Simulation summary

PBEsol ΔSCF on r2SCAN+rVV10 geometries run on clean Mo(110), surface Mo atom (bonded to H and 10 Mo, and to O of the adsorbate; 0.1 Å above the adsorbate-free surface's top heavy atom) beside reacted MeOH (split into CH3O (on Mo) and H (on Mo)), areal coverage of 0.89 per square nanometer (remark: other products may be lower) finished: core-level Mo 3d5/2 binding energy (from the Fermi level, calibrated to one measured line) = 227.90 eV, core-level Mo 3d5/2 binding-energy shift (relative to the substrate's own line) = 0.00 eV
LAK ΔSCF on r2SCAN geometries run on Mo(110)/a-Al2O3/Mo(110) (+6.2 O/nm²), Mo atom (bonded to 1 O at 2.14 Å, 8 Mo at 2.64 to 3.17 Å and 1 Nb at 3.13 Å; bonded to the added Nb; in the electrode's outer plane) at Nb on Al's site (2.1 Å into the amorphous Al2O3 from the electrode's outer plane) in a stack (remark: atoms' shifts narrowly missed their lab check; one small model of the interface; the stack has a lower, rebuilt form) finished: core-level Mo 3d5/2 binding energy (from the Fermi level, calibrated to one measured line) = 228.13 eV, core-level Mo 3d binding-energy shift (relative to the mean line inside the electrode without the defect) = 0.01 eV
r2SCAN ΔSCF on r2SCAN+rVV10 geometries run on clean Cu(111), Mo atom (in ClMoO2; bonded to 2 O and Cl, and to Cu of the surface) of the adsorbed product of the step MoO2Cl2 → MoO2Cl* + Cl*, areal coverage of 1.14 per square nanometer (remark: its lab check passed, but had no case like this; its calibration, in a metal, may not carry over; the product may have lower forms; less sure for a transition metal in a compound) finished: core-level Mo 3d5/2 binding energy (from the Fermi level, calibrated to one measured line) = 229.56 eV
r2SCAN ΔSCF on r2SCAN+rVV10 geometries run on bare W(110), Mo atom (in ClMoO2; bonded to 2 O and Cl, and to W of the surface) of the adsorbed product of the step MoO2Cl2 → MoO2Cl* + Cl*, coverage 0.88 per nm² (remark: its lab check passed, but had no case like this; its calibration, in a metal, may not carry over; the product may have lower forms; less sure for a transition metal in a compound) finished: core-level Mo 3d5/2 binding energy (from the Fermi level, calibrated to one measured line) = 228.54 eV